First-principles data

| formula | symmetry | case | theory | remark | result |
|---|---|---|---|---|---|
| H2O adsorbed on the (10-15) surface of ruthenium precovered with 1.2 dmpd per nm² | - | 1.69 nm² cell, dmpd: 2,4-dimethylpentadienyl | r²SCAN+rVV10//rev-vdW-DF2 | the same calculation in rev-vdW-DF2 missed its lab check on clean surfaces; the clean surface's cell may differ in width | coverage-induced change in adsorption energy from the clean surface (positive if weaker) 0.03 eV |
| α-quartz SiO2(0001) (9.7 geminal silanols per nm²) with 9.7 OH per nm² replaced by Cl | - | one impact of a neutral 50 eV Ar atom, normal incidence, b(Cl) = 1.93 Å and b(O) = 0.54 Å, with Cl 0.7 Å above and O 1.4 Å below the top, T_s = 0 K | r²SCAN molecular dynamics | one trajectory, not a mean | nearest approach of the impinging particle to any chlorine atom 2.08 Å; nearest approach of the impinging particle to any oxygen atom 1.42 Å; nearest approach of the impinging particle to any silicon atom 1.78 Å; max. recoil KE of any Si slab atom 2.41 eV; max. recoil KE of any O slab atom 23.19 eV; max. recoil KE of any Cl slab atom 0.98 eV |
| ZrSi2 (zirconium disilicide) | Cmcm | vacancy-mediated Bi diffusion, replacing Si, paired with a vacancy on the Si sublattice, axis lengths c < a < b | PBEsol on r²SCAN geometries | the same calculation in r2SCAN missed its lab check | extrinsic diffusion activation energy (fixed vacancy concentration) 0.56 eV |
| HfZrO4 (hafnium zirconate) | Pc | (Ta_Hf–Mg_Hf) defect complex, polar orthorhombic phase, Hf and Zr in alternate (001) planes, charge -2, spin 1/2, about C1 symmetry, nucleus: O with 1 Ta at 2.05 Å, 1 Zr at 2.13 Å and 1 Hf at 2.16 Å, 2.05 Å from the atom with the most spin | HSE06 | - | principal component of A(¹⁷O) with the smallest absolute value -2.68 MHz; principal component of A(¹⁷O) with the second-largest magnitude 6.82 MHz; ¹⁷O HFC principal value A_ii (greatest in magnitude) 8.14 MHz; core correction A_1c to the ¹⁷O Fermi-contact hyperfine coupling 0.76 MHz |
| Ga on As's site near the interface of Al2O3 on cation-terminated In0.5Ga0.5As(001) | - | 7.9 Å into the In0.5Ga0.5As from interface 2, the lower cation-terminated (001) face of In0.5Ga0.5As against Al2O3, at a site bonded to 2 Ga + 2 In | HISS | one site in one model; one charge is only metastable; not converged with the cell's size; the same calculation in HSE06 missed its lab check | thermodynamic charge-state transition energy (+2/+1) from the valence band top of In0.5Ga0.5As -0.31 eV |
| wet-etch cleavage of the Si–As linkage in SiH2(OH)–AsH2 by NH2O⁻ in aqueous solution, a cluster model for arsenic-doped silicon | - | explicit solvation by 3 further H2O, 1 mol dm⁻³ etchant, by an associative mechanism | r²SCAN-D4/SMD//B3LYP-D4 | this method missed its lab check; the change with temperature is unreliable | log10 of the Eyring rate constant per bond (s⁻¹) at 80 °C and 1 M etchant 7.6 |
| clean monoclinic ZrO2(-111) slab | - | Si atom (in C3H9OSi; bonded to O and 3 C) of reacted SiMe3(OH) (split into C3H9OSi (on Zr) and H (on O)), surface concentration Γ = 0.75 nm⁻² | PBEsol ΔSCF on r²SCAN+rVV10 geometries | not checked against measurements; other products may be lower | core-level Si 2p3/2 binding-energy shift (relative to Si bonded to O and 3 C in gaseous SiMe3(OH)) -1.07 eV |
| (0001)-oriented wurtzite Al0.67Sc0.33N between shorted (110)-oriented molybdenum electrodes | - | 8 cation planes thick, ordered alloy with zigzag chains of the rarer cation, bcc Mo strained to fit the film, abrupt single-domain model, with 1/3 N added for each outermost cation at its top interface, polarized away from the top interface, planes counted from the interface that the polarization points away from | r²SCAN+rVV10 | not checked against measurements; an electrode reconstructed | average Bader charge of the cations in cation plane 7 2.22 e; average Bader charge of the cations in cation plane 8 2.04 e |
| amorphous In-Ga oxide (In:Ga = 1:5) | - | O atom (bonded to 3 Ga; 3.47 Å from the defect) at an O vacancy (charge +2; the missing O was bonded to 3 Ga; nearest metals Ga at 1.9 Å, Ga at 1.9 Å, Ga at 2.0 Å, Ga at 3.5 Å and Ga at 3.6 Å) | HSE06 on r²SCAN geometries | such values missed their lab check; a learned potential made the glass | ¹⁷O quadrupolar coupling constant C_Q 5.95 MHz |
| bare W(110) slab | - | surface W atom (bonded to H and 10 W; level with the adsorbate-free surface's top heavy atom) beside intact adsorbed SiMe3(NEt2), surface concentration Γ = 0.88 nm⁻² | PBEsol ΔSCF on r²SCAN+rVV10 geometries | its lab check passed, but had no case like this | BE(W 4f7/2) relative to the Fermi edge with single-line experimental calibration 31.17 eV; W 4f7/2 core-level shift with respect to the substrate line -0.22 eV |
| amorphous In-Ga-Zn-O (In:Ga:Zn = 5:1:6) | - | O atom (bonded to 2 In, 1 Ga and 1 Zn; 2.85 Å from the defect) at an O vacancy with one H 2.7 Å away (charge -1; as H on metal; the missing O was bonded to 1 In and 3 Zn; the metals nearest to the vacant site are Zn at 1.6 Å, Zn at 1.8 Å, In at 2.0 Å, Zn at 2.2 Å and Zn at 3.1 Å) | r2SCAN | such values missed their lab check; a learned potential made the glass; it may ionize in a larger cell; metals trap two of the electrons, and in HSE06 such forms are almost never as stable as charge +1 | ¹⁷O quadrupolar coupling constant C_Q 1.67 MHz; EFG tensor asymmetry 0.86 |
| MoO2Cl2* → MoO2Cl* + Cl* on Mo(321) already carrying 7.2 × 10¹⁴ CO/cm² | - | in-plane cell area 1.11 nm² | harmonic transition-state theory on r²SCAN+rVV10//rev-vdW-DF2 | the same calculation in rev-vdW-DF2 missed its lab check on clean surfaces' barriers; the barrier may be too high, as the path starts above the reactants' lowest state; the surface itself rearranges; the layer rearranges into a higher form than its reference, and a lower one may exist; may be too fast, as any rise to the separated fragments isn't counted | log10 of the reactive uptake coefficient at 300 °C, excluding site blocking by the layer 0.0 |